Simulation summary

amorphous Hf$_{0.91}$La$_{0.09}$O$_{0.94}$N$_{0.68}$
functional: r²SCAN
remark: a learned potential made the glass
static dielectric constant: 24.1

amorphous HfO$_{2}$-La$_{2}$O$_{3}$-SiO$_{2}$ (molar ratio 84.9:7.5:7.5)
functional: r²SCAN
remark: a learned potential made the glass
static dielectric constant: 18.0

amorphous Ga$_{2}$O$_{3}$-SnO$_{2}$-In$_{2}$O$_{3}$ (29.5 mol% Ga$_{2}$O$_{3}$ and 22 mol% In$_{2}$O$_{3}$, balance SnO$_{2}$)
functional: r²SCAN
remark: a learned potential made the glass
static dielectric constant: 13.7

amorphous As30Ge11Te59
functional: r²SCAN
remark: a learned potential made the glass
static dielectric constant: 21.6